With r²SCAN+U, we obtain for Co5AlO8 [R-3m] a slope of E_g versus pressure of 1.4 meV/GPa, a calculated V(dE_g/dV) of -0.29 eV, a calculated direct band gap deformation potential ∂E_g,dir/∂ln V of -0.80 eV, a log-log slope of magnetic moment versus volume of 1.62 and a K of 214 GPa.
Calculations on Cr3PdS6 [R-3] with r²SCAN yield an E_form of -0.81 eV per atom.
With r²SCAN+rVV10, we obtain for pyrite-type Bi2Pt a volume-normalised absorption cross-section of a small spherical particle in water over 400–700 nm of 10 μm²/μm³ and a volume-normalised absorption cross-section of a small spherical particle in water over 700–1350 nm of 3.0 μm²/μm³.
Calculations on Cl7Cs2Nb3O5 [C2/c] with r²SCAN+rVV10 yield a CBM effective mass of 16.00 m0.